Simulation summary

r²SCAN+rVV10 gives NbCuK₂Se₄ (space group No. 70) an electron mass (along a) of 0.94 m_e, an electron mass (along b) of 1.4 m_e and an electron mass (along c) of 12 m_e.
r2SCAN gives Ga₄Au₂Ca (space group No. 62) a volume of 18.7 Å³/atom.
r2SCAN predicts that ZnScGe (space group No. 194) has a bulk modulus of 89 GPa.
r2SCAN predicts that LaSrGe₃ (space group No. 63) has a calculated band gap of 0.00 eV.
r2SCAN gives Ag₂La (space group No. 63) a unscreened plasma energy of free electrons of 4.23 eV, a least unscreened plasma energy over polarisations of 3.69 eV, a lowest plasmon of 10.31 eV, a plasmonic quality −ε1/ε2 at 633 nm of 0.35, a sunlight absorbed by an opaque piece of 40 % and a daylight through a 10 nm film of 27 %.
r2SCAN predicts that HfBa₂F₈ (space group No. 8) has an electron mass (at 13° from c) of 1.8 m_e, an electron mass (along b) of 5.0 m_e and an electron mass (at 13° from the normal to the bc plane) of 7.2 m_e.
r2SCAN gives Mg2GaSn3 (space group P4/mmm) an electrons per atom (filled shells, Sn 5p) of 2.9 and a band centre from the Fermi level (filled shells, Sn 5p) of -3.08 eV.
r2SCAN predicts that Zn₂EuGe₂ (space group No. 139) has a permittivity at 633 nm (ε1) of 6.4 and a permittivity at 633 nm (ε2) of 23.
HSE06 gives KB₂₁H₁₈ (space group No. 5) a calculated least direct gap of 5.44 eV and a calculated band gap with spin-orbit coupling of 5.42 eV.
r²SCAN+rVV10 shifted to the HSE06 gap predicts that ordered NaGaTe₁.₅Se₀.₅ (space group No. 5) has a calculated onset above band gap of 0.17 eV, an onset of direct absorption at 10 per μm of 3.13 eV, a direct absorption at 589 nm of 0.00 per μm and an efficiency of an ideal solar cell 0.5 μm thick by direct absorption of 10.4 %.
r²SCAN+rVV10 predicts that C₃H₆S₄ (space group No. 14) has an electron mass (along b) of 0.26 m_e.
r²SCAN+U gives NiHfTeO6 (space group P-31c) an electron density of states mass of 0.50 m_e, an effective density of conduction states at 300 K of 9e+18 per cm³, a distance to the next conduction band of its spin of 0.45 eV, a hole mass of 3.4 m_e, a hole density of states mass of 11 m_e and an effective density of valence states at 300 K of 9.2e+20 per cm³.
r²SCAN+rVV10 gives Na₂Mg(SO₃)₂·2H₂O (space group No. 2) a quadrupole coupling size (Mg) of 1.39 MHz, a highest NQR line (Mg) of 0.379 MHz, a field gradient Vzz (S) of -20.7 ×10²¹ V/m², a field gradient's asymmetry (S) of 0.01, a quadrupole coupling size (S) of 34.8 MHz and a highest NQR line (S) of 17.4 MHz.
r2SCAN gives ZnSc₂La (space group No. 123) a unscreened plasma energy of free electrons of 3.74 eV, a least unscreened plasma energy over polarisations of 0.70 eV, a lowest plasmon of 11.96 eV, a plasmonic quality −ε1/ε2 at 633 nm of 0.08, a sunlight absorbed by an opaque piece of 38 % and a daylight through a 10 nm film of 20 %.
r2SCAN predicts that AuMn₂Ge₂ (space group No. 51) has a plasma frequency of 3.11 eV, a rms Fermi velocity of 4.02 ×10⁵ m/s, a resistivity times mean free path of 22.7 ×10⁻¹⁶ Ω m², a lowest plasma frequency of 2.65 eV, a highest plasma frequency of 3.62 eV and a resistivity times mean free path along best axis of 18.4 ×10⁻¹⁶ Ω m².
r2SCAN predicts that ordered Ba₀.₇₅Sr₀.₂₅B₆ (space group No. 123) has an electrons per atom (filled shells, Ba 5p) of 5.9, a band centre from the Fermi level (filled shells, Ba 5p) of -12.32 eV, an electrons per atom (filled shells, B 2p) of 2.5 and a band centre from the Fermi level (filled shells, B 2p) of -4.11 eV.